| formula | symmetry | system | functional | remark | result |
|---|---|---|---|---|---|
| (11-20)-oriented hexagonal Gd₂Tl surface | P6₃/mmc | 5.4 Å film | PBEsol | - | density of states within about 0.2 eV of the Fermi energy 2.057 states/eV per atom; spin polarization near the Fermi level -32.01 % |
| DyCu4In | F-43m | Ag substituting for In, 1 in 4 | HSE06 | doubtful: it includes the strain energy of another functional's geometry | substitution energy -7.8 eV |